Calculated properties

When the reaction 1/2 [NiCl2]2(g) + 6 SiH3Cl(g) → NiSi2(s) + 4 SiCl2(g) + 9 H2(g) is calculated with r2SCAN+rVV10//rev-vdW-DF2 (remark: this method missed its lab check, putting depositions too far uphill), the reaction energy (electronic) is 3.13 eV, the reaction free energy ΔG(T = 200 °C, p_i = 1 bar for each gas) is -0.86 eV, the reaction free energy ΔG(T = 300 °C, p_i = 1 bar for each gas) is -1.60 eV and the reaction free energy ΔG(T = 400 °C, p_i = 1 bar for each gas) is -2.34 eV. We ran rev-vdW-DF2 on the reaction Ta(N(CH3)2)5(g) + 2 SiH3N(CH3)2(g) → TaSi2(s) + 2 CH3NCH2(g) + 5 HCN(g) + 13/2 H2(g) + 5 CH4(g) (remark: this method missed its lab check, putting depositions too far uphill) and found that its reaction energy (electronic) is 8.72 eV, its reaction free energy ΔG(T = 200 °C, p_i = 1 bar for each gas) is -3.36 eV, its reaction free energy ΔG(T = 300 °C, p_i = 1 bar for each gas) is -5.50 eV and its reaction free energy ΔG(T = 400 °C, p_i = 1 bar for each gas) is -7.65 eV. We ran r2SCAN+rVV10//rev-vdW-DF2 on the reaction WCl5(g) + 9/2 SiH2I2(g) → WSi2(s) + 5/2 SiCl2(g) + 9 HI(g) (remark: this method missed its lab check, putting depositions too far uphill) and found that its reaction energy (electronic) is 5.94 eV, its reaction free energy ΔG(T = 200 °C, p_i = 1 bar for each gas) is 1.80 eV, its reaction free energy ΔG(T = 300 °C, p_i = 1 bar for each gas) is 1.05 eV and its reaction free energy ΔG(T = 400 °C, p_i = 1 bar for each gas) is 0.29 eV. We ran RPBE//rev-vdW-DF2 on the reaction 1/2 [NiCl2]2(g) + 3/4 Si2H6(g) → NiSi(s) + 1/2 SiCl4(g) + 9/4 H2(g) (remark: this method missed its lab check, putting depositions too far uphill) and found that its reaction energy (electronic) is -3.03 eV, its reaction free energy ΔG(T = 200 °C, p_i = 1 bar for each gas) is -3.55 eV, its reaction free energy ΔG(T = 300 °C, p_i = 1 bar for each gas) is -3.64 eV and its reaction free energy ΔG(T = 400 °C, p_i = 1 bar for each gas) is -3.74 eV. We ran r2SCAN+rVV10//rev-vdW-DF2 on the reaction [RuF5]2(g) + 11/2 SiH3N(CH3)2(g) → Ru2Si3(s) + 5/2 SiF4(g) + 11/2 CH3NCH2(g) + 11 H2(g) (remark: this method missed its lab check, putting depositions too far uphill) and found that its reaction energy (electronic) is -14.44 eV, its reaction free energy ΔG(T = 200 °C, p_i = 1 bar for each gas) is -22.87 eV, its reaction free energy ΔG(T = 300 °C, p_i = 1 bar for each gas) is -24.35 eV and its reaction free energy ΔG(T = 400 °C, p_i = 1 bar for each gas) is -25.85 eV. We ran r2SCAN+rVV10//rev-vdW-DF2 on the reaction 2 PtCl2(CO)2(g) + 4 Si2Cl6(g) → Pt2Si(s) + 7 SiCl4(g) + 4 CO(g) (remark: this method missed its lab check, putting depositions too far uphill) and found that its reaction energy (electronic) is -3.67 eV, its reaction free energy ΔG(T = 200 °C, p_i = 1 bar for each gas) is -6.81 eV, its reaction free energy ΔG(T = 300 °C, p_i = 1 bar for each gas) is -7.39 eV and its reaction free energy ΔG(T = 400 °C, p_i = 1 bar for each gas) is -7.95 eV. When the net reaction RhF₆(gas) + 3 Al(CH₃)₃(gas) → Rh(solid) + 3 Al(CH₃)F₂(gas) + 6 CH₃(gas) is calculated with optB88-vdW//rev-vdW-DF2 (remark: this method missed its lab check, putting depositions too far uphill), the reaction energy (electronic) is -4.97 eV, the reaction free energy ΔG(T = 200 °C, p_i = 1 bar for each gas) is -8.94 eV, the reaction free energy ΔG(T = 300 °C, p_i = 1 bar for each gas) is -9.66 eV and the reaction free energy ΔG(T = 400 °C, p_i = 1 bar for each gas) is -10.36 eV. When the reaction Ir(acac)3(g) + 9 (CH3)2NNH2(g) → Ir(s) + 9 CH3NCH2(g) + 9 HCN(g) + 6 CO(g) + 39/2 H2(g) (acac: acetylacetonate) is calculated with rev-vdW-DF2 (remark: this method missed its lab check, putting depositions too far uphill), the reaction energy (electronic) is 25.56 eV, the reaction free energy ΔG(T = 200 °C, p_i = 1 bar for each gas) is -3.51 eV, the reaction free energy ΔG(T = 300 °C, p_i = 1 bar for each gas) is -8.35 eV and the reaction free energy ΔG(T = 400 °C, p_i = 1 bar for each gas) is -13.25 eV. We ran rev-vdW-DF2 on the reaction Ru(cymene)(chd)(g) + 5 H2(g) → Ru(s) + 8 C2H4(g) (chd: 1,3-cyclohexadiene, cymene: p-cymene) (remark: this method missed its lab check, putting depositions too far uphill) and found that its reaction energy (electronic) is 2.96 eV, its reaction free energy ΔG(T = 200 °C, p_i = 1 bar for each gas) is 0.70 eV, its reaction free energy ΔG(T = 300 °C, p_i = 1 bar for each gas) is 0.15 eV and its reaction free energy ΔG(T = 400 °C, p_i = 1 bar for each gas) is -0.38 eV. We ran rev-vdW-DF2 on the reaction 2 Co(iPr-dad)2(g) + 9 Al(N(CH3)2)3(g) → Co2Al9(s) + 14 CH3CHCH2(g) + 35 HCN(g) + 71/2 H2(g) + 9 CH4(g) (iPr-dad: 1,4-diisopropyl-1,4-diazabutadiene) (remark: this method missed its lab check, putting depositions too far uphill) and found that its reaction energy (electronic) is 71.53 eV, its reaction free energy ΔG(T = 200 °C, p_i = 1 bar for each gas) is 1.66 eV, its reaction free energy ΔG(T = 300 °C, p_i = 1 bar for each gas) is -10.46 eV and its reaction free energy ΔG(T = 400 °C, p_i = 1 bar for each gas) is -22.60 eV. We ran RPBE//rev-vdW-DF2 on the reaction MoOF4(g) + 2 H2O(g) → Mo(s) + 3/2 O2(g) + 4 HF(g) (remark: this method missed its lab check, putting depositions too far uphill) and found that its reaction energy (electronic) is 8.35 eV, its reaction free energy ΔG(T = 200 °C, p_i = 1 bar for each gas) is 6.62 eV, its reaction free energy ΔG(T = 300 °C, p_i = 1 bar for each gas) is 6.29 eV and its reaction free energy ΔG(T = 400 °C, p_i = 1 bar for each gas) is 5.96 eV. When the reaction Ru(CH2CHCHCH2)(CO)3(g) → Ru(s) + 4 C(s) + 3/2 CO2(g) + 3/2 CH4(g) is calculated with RPBE//rev-vdW-DF2 (remark: this method missed its lab check, putting depositions too far uphill), the reaction energy (electronic) is -2.63 eV, the reaction free energy ΔG(T = 200 °C, p_i = 1 bar for each gas) is -3.57 eV, the reaction free energy ΔG(T = 300 °C, p_i = 1 bar for each gas) is -3.75 eV and the reaction free energy ΔG(T = 400 °C, p_i = 1 bar for each gas) is -3.92 eV. We ran optB88-vdW//rev-vdW-DF2 on the reaction Ir(EtCp)(cod)(g) + Al(CH3CH(CH2)CH3)3(g) → IrAl(s) + cyclo[C(CCH2)CHCHCHCH](g) + 1/2 CH2CHCCH(g) + 6 CH3CCH(g) + 8 H2(g) (cod: 1,5-cyclooctadiene) (remark: this method missed its lab check, putting depositions too far uphill) and found that its reaction energy (electronic) is 17.25 eV, its reaction free energy ΔG(T = 200 °C, p_i = 1 bar for each gas) is 5.04 eV, its reaction free energy ΔG(T = 300 °C, p_i = 1 bar for each gas) is 2.96 eV and its reaction free energy ΔG(T = 400 °C, p_i = 1 bar for each gas) is 0.88 eV. When the reaction 1/3 Ru(s) + RuH2(PF3)4(g) → 2/3 Ru2P(s) + 10/3 PF3(g) + 2 HF(g) is calculated with rev-vdW-DF2 (remark: this method missed its lab check, putting depositions too far uphill), the reaction energy (electronic) is 2.17 eV, the reaction free energy ΔG(T = 200 °C, p_i = 1 bar for each gas) is -1.12 eV, the reaction free energy ΔG(T = 300 °C, p_i = 1 bar for each gas) is -1.77 eV and the reaction free energy ΔG(T = 400 °C, p_i = 1 bar for each gas) is -2.41 eV. When the reaction TiCpCl3(g) + 2 SiCl4(g) + 8 H2(g) → TiSi2(s) + 5/2 C2H4(g) + 11 HCl(g) is calculated with rev-vdW-DF2 (remark: this method missed its lab check, putting depositions too far uphill), the reaction energy (electronic) is 8.98 eV, the reaction free energy ΔG(T = 200 °C, p_i = 1 bar for each gas) is 6.95 eV, the reaction free energy ΔG(T = 300 °C, p_i = 1 bar for each gas) is 6.45 eV and the reaction free energy ΔG(T = 400 °C, p_i = 1 bar for each gas) is 5.98 eV. We ran optB88-vdW//rev-vdW-DF2 on the reaction Mo(CO)6(g) + 2 SiCl4(g) + 4 H2(g) → MoSi2(s) + 6 CO(g) + 8 HCl(g) (remark: this method missed its lab check, putting depositions too far uphill) and found that its reaction energy (electronic) is 10.20 eV, its reaction free energy ΔG(T = 200 °C, p_i = 1 bar for each gas) is 4.91 eV, its reaction free energy ΔG(T = 300 °C, p_i = 1 bar for each gas) is 3.87 eV and its reaction free energy ΔG(T = 400 °C, p_i = 1 bar for each gas) is 2.85 eV. When the reaction 1/2 [NiCl2]2(g) + H2(g) → Ni(s) + 2 HCl(g) is calculated with r2SCAN+rVV10//rev-vdW-DF2 (remark: this method missed its lab check, putting depositions too far uphill), the reaction energy (electronic) is -0.52 eV, the reaction free energy ΔG(T = 200 °C, p_i = 1 bar for each gas) is -0.69 eV, the reaction free energy ΔG(T = 300 °C, p_i = 1 bar for each gas) is -0.73 eV and the reaction free energy ΔG(T = 400 °C, p_i = 1 bar for each gas) is -0.77 eV. We ran RPBE//rev-vdW-DF2 on the reaction 3/2 RhSi(s) + Rh(CH2CHCH2)3(g) → 1/2 Rh5Si3(s) + 21/4 C(s) + 15/4 CH4(g) (remark: this method missed its lab check, putting depositions too far uphill) and found that its reaction energy (electronic) is -5.33 eV, its reaction free energy ΔG(T = 200 °C, p_i = 1 bar for each gas) is -7.07 eV, its reaction free energy ΔG(T = 300 °C, p_i = 1 bar for each gas) is -7.40 eV and its reaction free energy ΔG(T = 400 °C, p_i = 1 bar for each gas) is -7.71 eV. When the reaction 1/2 Ni2Si(s) + Si2Cl6(g) → NiSi(s) + 3/2 SiCl4(g) is calculated with optB88-vdW//rev-vdW-DF2 (remark: not checked against measurements), the reaction energy (electronic) is -0.21 eV, the reaction free energy ΔG(T = 200 °C, p_i = 1 bar for each gas) is -0.47 eV, the reaction free energy ΔG(T = 300 °C, p_i = 1 bar for each gas) is -0.51 eV and the reaction free energy ΔG(T = 400 °C, p_i = 1 bar for each gas) is -0.55 eV. When the reaction 1/2 IrSi(s) + Ir(EtCp)(cod)(g) → 1/2 Ir3Si(s) + 39/4 C(s) + 21/4 CH4(g) (cod: 1,5-cyclooctadiene) is calculated with rev-vdW-DF2 (remark: this method missed its lab check, putting depositions too far uphill), the reaction energy (electronic) is -5.85 eV, the reaction free energy ΔG(T = 200 °C, p_i = 1 bar for each gas) is -8.90 eV, the reaction free energy ΔG(T = 300 °C, p_i = 1 bar for each gas) is -9.46 eV and the reaction free energy ΔG(T = 400 °C, p_i = 1 bar for each gas) is -10.01 eV. We ran RPBE//rev-vdW-DF2 on the net ALD reaction Co(CO)₄(g) + 2 SiH₄(g) → CoSi₂(s) + 4 H₂(g) + 4 CO(g) (remark: this method missed its lab check, putting depositions too far uphill) and found that its reaction energy (electronic) is 0.94 eV, its reaction free energy ΔG(T = 200 °C, p_i = 1 bar for each gas) is -2.15 eV, its reaction free energy ΔG(T = 300 °C, p_i = 1 bar for each gas) is -2.73 eV and its reaction free energy ΔG(T = 400 °C, p_i = 1 bar for each gas) is -3.31 eV. We ran RPBE//rev-vdW-DF2 on the reaction Ni(iPr-dad)2(g) + Al(C2H5)3(g) → NiAl(s) + 4 CH3CCH(g) + 3 C2H4(g) + 4 HCN(g) + 15/2 H2(g) (iPr-dad: 1,4-diisopropyl-1,4-diazabutadiene) (remark: this method missed its lab check, putting depositions too far uphill) and found that its reaction energy (electronic) is 14.22 eV, its reaction free energy ΔG(T = 200 °C, p_i = 1 bar for each gas) is 0.02 eV, its reaction free energy ΔG(T = 300 °C, p_i = 1 bar for each gas) is -2.43 eV and its reaction free energy ΔG(T = 400 °C, p_i = 1 bar for each gas) is -4.89 eV. We ran rev-vdW-DF2 on the reaction 9/2 [Cu(Me-amd)]2(g) + 13 Al(CH3)3(g) → Cu9Al4(s) + 9 Al(Me-amd)(CH3)2(g) + 21 CH3(g) (Me-amd: N,N'-dimethylacetamidinate) (remark: this method missed its lab check, putting depositions too far uphill) and found that its reaction energy (electronic) is 16.92 eV, its reaction free energy ΔG(T = 200 °C, p_i = 1 bar for each gas) is 6.78 eV, its reaction free energy ΔG(T = 300 °C, p_i = 1 bar for each gas) is 5.00 eV and its reaction free energy ΔG(T = 400 °C, p_i = 1 bar for each gas) is 3.23 eV. We ran optB88-vdW//rev-vdW-DF2 on the reaction 31 Mo(s) + Mo((CH3)3CN)2(N(CH3)2)2(g) → 12 Mo2C(s) + 4 Mo2N(s) + 15 H2(g) (remark: this method missed its lab check, putting depositions too far uphill) and found that its reaction energy (electronic) is -5.37 eV, its reaction free energy ΔG(T = 200 °C, p_i = 1 bar for each gas) is -16.71 eV, its reaction free energy ΔG(T = 300 °C, p_i = 1 bar for each gas) is -18.32 eV and its reaction free energy ΔG(T = 400 °C, p_i = 1 bar for each gas) is -19.98 eV.